## Ga3In5TeSe7 (Pm), V_Se[0] (site 3 of 7), vs. pure elements, 32 atoms/cell
r²SCAN+D3(BJ) results
formation energy: 2.62 eV